Calculated properties

Within r²SCAN+rVV10, the reaction C2H5O* + H* → EtOH at a full inhibitor layer of ethanol (bound by EtOH + OH* → C2H5O* + H2O; 5.4 per nm²) on amorphous Al2O3 with 7.2 OH/nm² (1.11 nm² supercell) (remark: one patch of a glass that a learned potential made; the slab has a lower form) is found to have a Bader charge of the reacting Al atom at the transition state of 2.59 e and a Bader charge of the reacting H atom at the transition state of 0.61 e.